According to DFT (PBE), cubic Mo6RuNi (Pm-3) has a N(E) within ~0.4 eV of E_F of 1.097 states/eV per atom.
At the DFT (PBEsol) level, neutral V_Ba in cubic BaSrNiAsO6 (F-43m) (calculated in a cell of 40 atoms) (remark: doubtful) shows a N(E) within ~0.4 eV of E_F of 0.579 states/eV per atom.
According to DFT (PBE), Sb substituting for V in Ca3VCAs2 (P-6m2) (1 in 4) has a N(E) within ~0.4 eV of E_F of 0.531 states/eV per atom, a near-E_F spin polarization of 13.95 %, a total spin magnetic moment of the cell of 5.56 μ_B and a maximum site-projected spin moment of 2.098 μ_B.
At the r2SCAN meta-GGA level, tetragonal Mn2CoPtNi12 (I4/mmm) shows a N(E) within ~0.4 eV of E_F of 0.822 states/eV per atom, a near-E_F spin polarization of -60.24 % and a maximum site-projected spin moment of 3.603 μ_B.